DFT results

| crystal | symmetry | case | method | remark | result |
|---|---|---|---|---|---|
| Ag2 I6 Te1 | - | Sb_Te defect in a sheet, on 1 of 4 sublattice sites | HSE | - | theoretical largest spacing between adjacent energy levels near the Fermi level 2.157 eV; theoretical HOMO-LUMO gap 0.000 eV |
| Mg2Co3CuO8 | R3m | neutral Cu-on-Mg antisite (6-fold site), 28-atom cell | MS0 | - | total spin moment per cell 5 μ_B; maximum local spin moment 0.954 μ_B |
| Pt2 Sc1 Si1 | Cmcm | - | r²SCAN | - | electronic DOS in a window of about ±0.4 eV centered on the Fermi energy 0.278 states/eV per atom; VRH shear modulus G 79.11 GPa; Young's modulus (Voigt–Reuss–Hill average) 208.2 GPa; Poisson's ratio from the Hill-averaged bulk and shear moduli 0.316; longitudinal wave velocity of the polycrystalline aggregate 4.928 km s⁻¹; polycrystalline shear wave velocity 2.555 km s⁻¹ |
| La1 O1 Sn1 | P4/nmm | (100) surface, 8.1 Å thick | HSEsol | doubtful: it includes the strain energy of another functional's geometry | surface formation energy 0.68 J/m2 |
| Mg2Cd3Zn3S8 | Pm | neutral F interstitial, 32-atom cell | r²SCAN | - | largest displacement magnitude among host-lattice atoms 0.365 Å |
| Al2 Hf1 Ti2 | P4/mbm | (100) surface, 14.7 Å thick | rVV10 | doubtful: it includes the strain energy of another functional's geometry | surface formation energy 2.13 J/m2 |
| Al5GaAsP5 | R3 | - | r²SCAN | - | ρ_calc 2.886 g/cc; mean distance to the closest neighbouring atom 2.373 Å; unit-cell parameter a 6.723 Å; c lattice constant 19.16 Å; average distance d_avg from Ga to the 4 nearest atoms 2.377 Å; average distance d_avg from Al to the 4 nearest atoms 2.384 Å |
| As1 Ir1 Se1 | P2_13 | - | r²SCAN | - | median ħω of optical transitions 4.091 eV |